Simulation summary

* Lu2ZrO5 (C2/c), (31-4) surface: r2SCAN surface energy 1.4 J/m^2
* TlBa₅I₄ (I4/m), (2 1 0) slab: r2SCAN surface energy 0.3 J/m^2
* Ca₃Bi₂ (P3̄m1), (011̄2) slab: r²SCAN+rVV10 surface energy 0.6 J/m^2
* Na4Sn2Bi5 (P2/m), (101) surface: r²SCAN+rVV10 (remark: perhaps lowered by a distortion) surface energy 0.3 J/m^2
* InSn₂Br₅ (I4/mcm), (1 0 3) slab: r²SCAN+rVV10 surface energy 0.2 J/m^2
* ZnSc2O4 (Fd-3m), (100) surface: r2SCAN surface energy 1.2 J/m^2
* CaNiIn₃ (Pnma), (2 1 0) slab, ISPIN = 1: r2SCAN surface energy 0.9 J/m^2
* Fe₂TiO₅ (Cmc2₁), (1 1 0) slab: r2SCAN surface energy 0.9 J/m^2
* Fe₅B₂ (C2/c), (1 0 1̄) slab: r2SCAN surface energy 2.7 J/m^2
* Nb3Sb (Pm-3n), (310) surface: r2SCAN surface energy 2.2 J/m^2
* Ag₂TeS₂ (C2/m), (2 0 1̄) slab: r²SCAN+rVV10 (remark: perhaps lowered by a distortion) surface energy 0.3 J/m^2
* Nb₂S (C2/m), (0 0 1) slab: r2SCAN surface energy 0.9 J/m^2